| compound | symmetry | system | theory | remark | electron band mass [m₀] | observed |
|---|---|---|---|---|---|---|
| BiScSe3 | P21/m | - | HSE06 hybrid DFT | - | 0.67 | - |
| As2KMg4P | P4/mmm | pressure: 3 GPa | GLLB-SC | - | 0.35 | - |
| O2Si | P1 | under uniaxial strain of +2% in the [100] direction | r2SCAN meta-GGA | - | 0.58 | O2Si (amorphous): electron mass 0.5 m_e (film, tunnelling effective mass, thermally grown thin oxide, Fowler-Nordheim tunnelling) |
| Al2Se5 | C2/m | - | TASK | - | 0.39 | - |
| BiPSSr4 | I4mm | pressure: 2 GPa | PBEsol+D3(BJ) | - | 0.09 | - |
| As2Cu2KRb3 | Pm | using the Rb3KCu2P2 cell parameters | GGA-PBEsol | - | 0.39 | - |
| AuBr6Cs2H | I4/mmm | using the Cs2HAuI6 cell parameters | r2SCAN meta-GGA | - | 1.44 | - |
| GaO4Sb | Pnc2 | - | DFT-LDA | doubtful | 0.21 | - |